DFT results

We ran r2SCAN+SOC on Zn substituting for Pt (6-fold site) in La3Pt4Ga4 (space group C2/m) (1 in 12) and found that its density of states N(E) averaged over approximately E$_F$ ± 0.4 eV is 0.470 states/eV per atom. When ordered Cu$_2$MgSi$_{0.5}$Ge$_{0.5}$Se$_{3.5}$S$_{0.5}$ (space group Pm) is calculated with PBEsol, the formation energy per atom is -0.52 eV atom⁻¹. When the (11-20) surface of Ta4AuSiC2 (space group P-6m2) (4.8 Å film) is calculated with MACE-MPA-0 (machine-learned potential), the surface energy is 2.33 J/m². We ran PBEsol on Zr$_5$In (100) (space group Cmmm) (4.4 Å film) and found that its density of states N(E) averaged over approximately E$_F$ ± 0.2 eV is 1.411 states/eV per atom.